When monoclinic C7H5Sb in No. 7 is calculated with r2SCAN+D3(BJ), the mean distance from the Sb site to its 2 nearest neighbours is 2.046 Å. We ran r2SCAN+D3(BJ) on monoclinic SbOI3 in No. 12 and found that its mean distance from the Sb site to its 2 nearest neighbours is 1.983 Å.